First-principles data

When WMoS4 [Pm] is calculated with PET-OMAD-S+D3(BJ) (machine-learned potential), the volume per atom is 16.3 Å^3/atom.
When a sheet of CaSiTe3 [R3m] (2 layers) is calculated with optB88-vdW, the cleavage energy is 0.38 J m-2.